First-principles data

1. ullmannite-type IrSbSe, N-for-Se substitution, in the growth environment that most promotes this defect: r2SCAN with HSE06 band edges energy of defect formation with the Fermi level at the gap centre 3.77 eV